With r²SCAN, we obtain for Y₂Ru₅SiB₂ (P4/mbm) a magnitude of the B quadrupole coupling constant of 0.088 MHz and a highest nuclear quadrupole resonance frequency of boron of 0.044 MHz. Calculations on Ba₂Ag₆Zn₃ (P6̄2m) with r²SCAN yield a magnitude of the Zn quadrupole coupling constant of 10.8 MHz and a highest nuclear quadrupole resonance frequency of zinc of 2.98 MHz. With r2SCAN+rVV10, we obtain for PaOCl (R3̄m) a magnitude of the Cl quadrupole coupling constant of 0.728 MHz and a highest nuclear quadrupole resonance frequency of chlorine of 0.375 MHz. Calculations on Ni3VSeS3 (R3m) with r²SCAN yield a magnitude of the S quadrupole coupling constant of 9.04 MHz and a highest nuclear quadrupole resonance frequency of sulfur of 4.52 MHz.